## LiMn3F7 [C2/c]
PBE+U results
formation enthalpy: -2.88 eV/atom

## Rb2PbO3 [Cmcm]
DFT-PBE results
formation enthalpy: -1.26 eV/atom